Q: What does optB88-vdW//rev-vdW-DF2 give for the reaction RuF5* + Zn* → RuF4* + ZnF* on Ru(0001) precovered with 15.7 Zn per nm² (1.02 nm² cell) (remark: the same calculation in rev-vdW-DF2 missed its lab check on clean surfaces' barriers; an adsorbed state may be short-lived; it may split as it lands; the barrier may be too low, as DFT didn't follow the whole path; no saddle, as the path falls straight to the products)?
A: The energy of the proposed path's top above the separately adsorbed reactants is 0.02 eV.

Task: estimate the rev-vdW-DF2 result for hydrogen abstraction from HCOOH* by acac*, yielding HCOO* and Hacac*, on Cu(111) (Hacac: acetylacetone (enol), acac: acetylacetonate) (remark: this method missed its lab check; no saddle, as the path falls straight to the products).
Answer: energy of the proposed path's top above the separately adsorbed reactants 0.01 eV